First-principles data

1. amorphous InGaZnO4, O atom (bonded to 2 In and 2 Zn; 3.11 Å from the defect) at an O vacancy holding one H (charge +1; as H on metal; the missing O was bonded to 3 In and 1 Zn; nearest metals In at 2.1 Å, In at 2.3 Å, In at 2.4 Å, Zn at 2.4 Å and Zn at 3.0 Å): r2SCAN meta-GGA (remark: not checked against measurements; a learned potential made the glass; without the cell's charged background, about 0.2 eV higher per unit of positive charge; with the core hole its sign may differ) initial-state O 1s core-level binding energy shift relative to the O average in the defect-free film 0.24 eV, initial-state contribution to the O 1s binding energy shift, referenced to the same atom with no defect present 0.32 eV